Calculated properties

1. single gas-phase pair of neutral Lu atoms, energetically lowest electronic state obtained: scalar-relativistic r²SCAN energy of the highest occupied orbital at an internuclear distance of 0.4 Å -2.96 eV, energy of the highest occupied orbital at an internuclear distance of 0.45 Å -2.56 eV, energy of the highest occupied orbital at an internuclear distance of 0.5 Å -4.93 eV, energy of the highest occupied orbital at an internuclear distance of 0.6 Å -5.98 eV, energy of the highest occupied orbital at an internuclear distance of 0.7 Å -5.03 eV, energy of the highest occupied orbital at an internuclear distance of 0.8 Å -4.59 eV